DFT results

- YbAgIn₂ (Cmcm, no. 63): AM05 DOS near E_F (about ±0.4 eV) 0.353 states/eV per atom
- Cr6AlP (Pm-3), Cu substituting for Cr, 1 in 24: r2SCAN+rVV10 DOS near E_F (about ±0.4 eV) 0.703 states/eV per atom
- nine-layer rhombohedral BaRuO₃, Sb-on-Ru substitution (SbRu) (site 1 of 2), substituted fraction x = 1/6: DFT (LDA) DOS near E_F (about ±0.4 eV) 0.526 states/eV per atom
- CrFe4Rh (F-43m): DFT-PBEsol (remark: doubtful) DOS near E_F (about ±0.4 eV) 0.968 states/eV per atom, spin polarisation of the electronic states near the Fermi level 10.68 %, largest atomic spin magnetic moment 2.178 μ_B
- Ti₃GaO (Cmcm, no. 63), Mo-on-Ti substitution (MoTi) (site 2 of 2), substituted fraction x = 1/18: hybrid DFT (HSE06) DOS near E_F (about ±0.4 eV) 0.402 states/eV per atom
- La₂CuZn₄Al₃ (P-4m2, no. 115), Cd-on-Al substitution (CdAl) (4-fold site), 16.7% Cd doping: hybrid DFT (HSE06) DOS near E_F (about ±0.4 eV) 0.424 states/eV per atom
- Sn3Si5C3Ge5 (Pm), neutral C-on-Ge antisite (site 2 of 5), 32-atom cell: HISS DOS near E_F (about ±0.4 eV) 0.056 states/eV per atom
- MgSc₂Sn (P4/mmm, no. 123), Al-on-Sn substitution (AlSn), substituted fraction x = 1/8: r2SCAN+SOC DOS near E_F (about ±0.4 eV) 0.881 states/eV per atom
- Pt₂PdAl (P4/mbm, no. 127): rev-vdW-DF2 DOS near E_F (about ±0.4 eV) 0.615 states/eV per atom
- ScRu₂CoGa₄ (R-3m, no. 166): DFT (LDA) DOS near E_F (about ±0.4 eV) 0.442 states/eV per atom
- V₂Au (Fmmm, no. 69): optB88-vdW DOS near E_F (about ±0.4 eV) 0.896 states/eV per atom
- U₃Ga₅ (Cmmm, no. 65), Ge-on-Ga substitution (GeGa) (site 2 of 3), 20% Ge doping: hybrid DFT (HSE06) DOS near E_F (about ±0.4 eV) 0.726 states/eV per atom
- MgCu₅ (R32, no. 155), neutral Cu vacancy (VCu) (next to 10 Cu and 2 Mg), 24-atom supercell: r2SCAN+D4 DOS near E_F (about ±0.4 eV) 0.318 states/eV per atom
- Y₂Pd₅Si₂ (P4/mmm, no. 123), Bi-on-Si substitution (BiSi), substituted fraction x = 1/8: r2SCAN+SOC DOS near E_F (about ±0.4 eV) 0.322 states/eV per atom
- Ca₂MnIr₄P₃ (P-4m2, no. 115), Cu-on-Ir substitution (CuIr) (site 2 of 3), 25% Cu doping: r2SCAN+rVV10 (remark: not the ground state) DOS near E_F (about ±0.4 eV) 0.545 states/eV per atom, spin polarisation of the electronic states near the Fermi level 6.40 %, total spin magnetic moment of the cell 3.461 μ_B, largest atomic spin magnetic moment 3.508 μ_B
- RuPd₂NiGe₂ (P4₂/nmc, no. 137): DFT-PBEsol DOS near E_F (about ±0.4 eV) 0.780 states/eV per atom, G_VRH 41.99 GPa, E_VRH 117.2 GPa, C11 210.9 GPa, C12 161.2 GPa, C13 163.8 GPa